First-principles data

Q: What does DFT-r2SCAN give for crystalline Hf3TaC4 on top of a-HfSiO4, interfacial oxygen 7 nm⁻² (remark: a learned potential made the glass; this method failed its lab check)?
A: The EWF is 3.974 eV.

Q: What does DFT-r2SCAN give for crystalline HfZr on top of a-Al2O3, interfacial oxygen 2 nm⁻² (remark: a learned potential made the glass; this method failed its lab check)?
A: The EWF is 3.669 eV.

Q: What does DFT-r2SCAN give for CaPb on top of a-HfO2 (remark: a learned potential made the glass; this method failed a lab check: effective work function on HfO₂)?
A: The EWF is 3.299 eV.

Task: estimate the DFT-r2SCAN result for Ir3Au on top of a-HfO2 (remark: a learned potential made the glass; this method failed a lab check: effective work function on HfO₂).
Answer: EWF 4.687 eV

Task: estimate the DFT-r2SCAN result for crystalline HfMoC2 on top of a-HfSiO4, interfacial oxygen 4.5 nm⁻² (remark: a learned potential made the glass; this method failed its lab check).
Answer: EWF 4.237 eV

Task: estimate the DFT-r2SCAN result for largely disordered HfLa on top of a-ZrO2 (remark: a learned potential made the glass; this method failed its lab check).
Answer: EWF 3.477 eV

Q: What does DFT-r2SCAN give for IrSi3 on amorphous Al2O3 (remark: a learned potential made the glass; this method failed a lab check: effective work function on HfO₂)?
A: The EWF is 4.128 eV.

Task: estimate the DFT-r2SCAN result for Ca3Fe on amorphous HfO2 (remark: a learned potential made the glass; this method failed a lab check: effective work function on HfO₂).
Answer: EWF 3.321 eV

Task: estimate the DFT-r2SCAN result for largely disordered Pb3La on top of a-Al2O3 (remark: a learned potential made the glass; this method failed its lab check).
Answer: EWF 3.431 eV

Q: What does DFT-r2SCAN give for crystalline Zr3HfN4 on amorphous Al2O3 with 4.5 O/nm² between them (remark: a learned potential made the glass; this method failed its lab check)?
A: The EWF is 4.269 eV.

Q: What does DFT-r2SCAN give for CdOs on amorphous HfO2 (remark: a learned potential made the glass; this method failed a lab check: effective work function on HfO₂)?
A: The EWF is 3.833 eV.

Task: estimate the DFT-r2SCAN result for crystalline MoZrN2 on top of a-ZrO2, interfacial oxygen 2 nm⁻² (remark: a learned potential made the glass; this method failed its lab check).
Answer: EWF 4.046 eV

Task: estimate the DFT-r2SCAN result for crystalline VC on amorphous ZrO2 (remark: a learned potential made the glass; this method failed its lab check).
Answer: EWF 4.225 eV

Task: estimate the DFT-r2SCAN result for crystalline Hf3Nb on top of a-HfO2 (remark: a learned potential made the glass; this method failed its lab check).
Answer: EWF 3.668 eV

Q: What does DFT-r2SCAN give for crystalline MoTiN2 on top of a-Al2O3, interfacial oxygen 2 nm⁻² (remark: a learned potential made the glass; this method failed its lab check)?
A: The EWF is 4.354 eV.

Task: estimate the DFT-r2SCAN result for Ir3Ni on amorphous ZrO2 (remark: a learned potential made the glass; this method failed a lab check: effective work function on HfO₂).
Answer: EWF 4.766 eV